Simulation summary

1. InAlO3 [R32], -2% biaxial strain in the (10-10) plane: PET-MAD-S 1.6 (machine-learned potential) strain energy per atom 9.119 meV atom⁻¹, half-trace of the in-plane stress tensor (compression negative) -7.160 GPa